Simulation summary

OsSb₂Se (P2₁/c), elements: metals by DFT (PBEsol) -> formation energy of the most stable exchange antisite pair 4.43 eV
NiAl2O4 (Imma), elements: metals by r2SCAN meta-GGA -> formation energy of the most stable exchange antisite pair -0.07 eV
ordered WTe₀.₅Se₁.₅ (P-6m2), elements: metals by r²SCAN+rVV10 -> formation energy of the most stable exchange antisite pair 6.71 eV
SrZn₅ (P6/mmm), elements: metals by r2SCAN meta-GGA -> formation energy of the most stable exchange antisite pair 2.87 eV